## rock-salt cadmium sulphide(001) surface, 13.5 Å thick film
PBEsol results
surface energy: 0.4 J/m2

## Mg2ZnO3 (magnesium zinc oxide) [P-3m1, #164], neutral oxygen vacancy defect (site 3 of 4), pure-element reservoirs, 48-atom supercell
MACE-MPA-0 (machine-learned potential) results
E_f: 7.2 eV

## orthorhombic TiNiSi(001) surface [Pnma, #62], 7.0 Å thick film
PBE results
electronic DOS in a window of about ±0.2 eV centered on the Fermi energy: 1.032 states/eV per atom

## cuprous sulfide (Cu2S) [P4_32_12, #96], (001) surface, 5.2 Å thick film
HSE06 results
conduction band minimum below the vacuum level: 3.1 eV
observed: Cu2S (P21/c): electron affinity 4.2 eV (p-type)

## CsLaNF [R3m, #160]
PBE results
E_f: -1.8 eV/atom

## monoclinic silver(I) telluride, neutral copper in an interstitial position, 24-atom supercell, Te-rich conditions
r²SCAN+SOC results
remark: doubtful: it includes the strain energy of another functional's geometry
E_f: 1.0 eV

## quartz-type germania(0001) surface, 5.7 Å thick film
PBEsol results
surface energy: 1.7 J/m2

## W2ZrMoTe8 (tungsten zirconium molybdenum telluride) [Pm, #6]
SevenNet-0 (machine-learned potential) results
remark: doubtful: it includes the strain energy of another functional's geometry
E_f: -0.3 eV/atom

## In3GaSe3S [P3m1, #156], nitrogen-on-sulfur substitution, ε_biaxial = -3%, strain plane (0001) in the ordered-cell basis, doping level 1/4
MACE-MPA-0 (machine-learned potential) results
remark: doubtful: it includes the strain energy of another functional's geometry
energy of substitution: 2.3 eV

## TaNbCN [Pm], Bi substituting for Nb (site 3 of 3), 1 in 6
SevenNet-0 (machine-learned potential) results
energy of substitution: 6.0 eV

## ordered Hf0.75Ti0.25N [R-3m, #166]
rSCAN results
electronic DOS in a window of about ±0.4 eV centered on the Fermi energy: 0.322 states/eV per atom

## WSiGe [Pmmn, #59]
PBEsol results
electronic DOS in a window of about ±0.4 eV centered on the Fermi energy: 0.219 states/eV per atom

## TaMoS2Se2 [P-6m2, #187], iodine-on-selenium substitution, substituted fraction x = 1/8
rev-vdW-DF2 results
electronic DOS in a window of about ±0.4 eV centered on the Fermi energy: 0.353 states/eV per atom

## CaCdO2 [P4/mmm], neutral Cd-on-Ca antisite, 32-atom cell
PBEsol results
mean outward displacement of first-shell atoms from the defect site: 0.005 angstrom
maximum host-atom displacement Δr_max: 0.023 angstrom

## Cu2InAlO4 [C2/m], neutral O vacancy (next to 2 Al, 1 Cu and 1 In), under -0.5% of biaxial strain in the (001) plane (on the ordered crystal's own axes), 32-atom cell
HSE06 results
calculated widest band gap in the vicinity of the Fermi level: 2.830 eV
calculated energy gap between occupied and unoccupied states: 2.830 eV

## SrEuGe4 (strontium europium germanide) [I-4m2, #119]
PET-OMat-S (machine-learned potential) results
cell volume per atom: 25 A^3/atom

## gallium-I(100) surface, 6.8 Å thick film
BLYP results
remark: doubtful: it includes the strain energy of another functional's geometry
surface energy: 0.2 J/m2
observed: Ga (Cmce): mean surface energy 0.767 J/m² (283 to 293 K)

## In3NAs2 [P3m1]
PBEsol results
a-axis length: 4.028 angstrom
c lattice constant: 10.09 angstrom
theoretical density: 5.955 g/cm³
average nearest-neighbor distance ⟨dNN⟩: 2.398 angstrom
minimum atomic pair distance r_min: 2.157 angstrom

## TiMoS2Te2 [P-6m2, #187], bismuth-on-molybdenum substitution, 11.1% Bi substitution
rev-vdW-DF2 results
electronic DOS in a window of about ±0.4 eV centered on the Fermi energy: 0.581 states/eV per atom

## Sn2SiGeO8 [Immm, #71], fluorine-on-oxygen substitution (next to 1 Ge, 1 Si and 1 Sn), substituted fraction x = 1/16
r2SCAN results
remark: doubtful: the result may have an error that comes from the set-up or the analysis
doped-site bond distance d_avg, averaged over the 3 nearest neighbours: 2.136 angstrom

## Ni6AsP2 [P-6, #174]
r2SCAN results
electronic DOS in a window of about ±0.4 eV centered on the Fermi energy: 0.521 states/eV per atom

## magnesium sulphide (MgS) [P6_3mc, #186], phosphorus-on-sulfur substitution (site 4 of 4), substituted fraction x = 1/24
PBEsol results
total magnetization of the cell: 1 Bohr magnetons
highest spin magnetic moment among all atomic sites: 0.358 Bohr magnetons

## NbTiO4 (niobium titanium oxide) [I-4m2, #119], (100) surface, 3.9 Å thick film
PET-OMat-S (machine-learned potential) results
surface energy: 0.5 J/m2

## beta-LiAsSe2(010) surface, 10.8 Å thick film
PBEsol results
IP: 5.2 eV